DFT results

Sr2Zn3Al (space group #8) by LDA → calculated bandgap 0.00 eV
Al2GeS (space group #122), -1% (110) biaxial strain by HSE06 → calculated bandgap 1.72 eV
Zr2CuAs4 (space group #115), -1.5% (001) biaxial strain by HISS → calculated bandgap 0.00 eV
LiZn2InO4 (space group I-42m) by evGW0@PBEsol → calculated bandgap 2.80 eV
CaRuPdIn (space group #216) by HSE06 → calculated bandgap 0.00 eV
Cd5SSe2Te2 (space group R3m), on the lattice of Hg5SSe2Te2 by M05 → calculated bandgap 1.97 eV
InAl4P5 (space group I-4m2) by DD-r²SCANH → calculated bandgap 2.49 eV
Sn3Si2Ge (space group #44) by MVS → calculated bandgap 0.86 eV
Mo2Al (space group #194) by vdW-DF-cx → calculated bandgap 0.00 eV
ordered Mo0.75W0.25 (space group #225) by HSE06 → calculated bandgap 0.00 eV
ordered Ba0.5Ca0.5AgAs0.75P0.25 (space group #8) by r2SCAN → calculated bandgap 0.35 eV
Zr3TaCN3 (space group #38) by HSE06 → calculated bandgap 0.00 eV
Li2PbGeSe2S2 (space group #42) by GW (G₀W₀@PBEsol) → calculated bandgap 2.45 eV
ZnSiN2 (space group R3m), at 3 GPa by HSE06 → calculated bandgap 2.11 eV
IrCu (space group #166) by optB88-vdW → calculated bandgap 0.00 eV
LaAuAl (space group #12) by HSE06 → calculated bandgap 0.00 eV